Simulation summary

Calculations on ZnNi6Ti (Cmmm, #65) with r²SCAN yield a net spin moment of 0.20 μB/atom.

Calculations on a (10-10)-oriented surface of In2Li7 (P-3m1, #164) with r²SCAN (remark: perhaps lowered by a distortion) yield a surface energy of 0.60 J m⁻².

Calculations on Ni2TlSe2 (I4/mmm, #139) with r²SCAN yield an elongation of the equilibrium morphology of 1, an ECS flatness of 1.66, a ⟨γ⟩_Wulff of 0.32 J m⁻² and a formation energy ΔEf for a 5 nm crystallite of -0.257 eV/atom.

With r²SCAN, we obtain for MnFeCo14 (Cmmm) a bulk modulus B of 199 GPa.

With r²SCAN, we obtain for Pd4La3As4 (Immm, #71) (face: (0 0 1)) a surface energy γ of the (001) face with its energetically favored termination of 0.47 J m⁻² and a work function of the most stable (001) termination of 4.09 eV.

Calculations on Ta2TiC2 (C2/c, #15) with GGA-PBEsol yield a volume of 12.5 Å3/atom.

With r²SCAN, we obtain for Co2CeSi2 (I4/mmm, #139) a net spin moment of 0.09 μB/atom.

Calculations on a H(i) center in TlPd3 (Pm-3m, #221) with r²SCAN yield an E_bind (single H interstitial) of 0.47 eV, a relaxation volume of one H interstitial of 1.9 Å3 and a net spin moment change of the simulation cell after inserting one hydrogen atom of 0.00 Bohr magnetons.

Calculations on Hg2Mg7 (P-3m1, #164) with r²SCAN yield a ρ of 4.93 g/cm^3, an E_hull (compound itself excluded from the hull) of 44 meV per atom, an E_coh per atom of 1.55 eV/atom and a Fermi-level density of states of 0.38 per eV per atom.

With r²SCAN+rVV10, we obtain for Au4Ba3Sb4 (C2/m, #12) a bulk modulus B of 57 GPa.

Calculations on AlZn2AgTe4 (I-4, #82) with r²SCAN+rVV10 yield a G of 21 GPa and a Young's modulus of 55 GPa.

Calculations on SnPdF6 (R-3, #148) with r²SCAN+rVV10 yield a heat of formation of -2.25 eV/atom.